(010) NbTaP₂ surface (space group Cm), 5.0 Å thick film | DFT-r2SCAN | work function 4.67 eV
(110) B2 ruthenium monoaluminide surface (space group Pm3̄m), 12.6 Å thick film | PW91 | work function 4.75 eV